## (Ba, Zr) co-substituted perovskite SrTiO₃ (1 Ba on Sr sites and 1 Zr on Ti sites per 8 formula units), a single unstressed quasi-random cell
r2SCAN+rVV10 results
remark: not checked against measurements
energy with respect to 0.875 SrTiO₃ + 0.125 BaZrO₃ in their perovskite phases: 82.3 meV per formula unit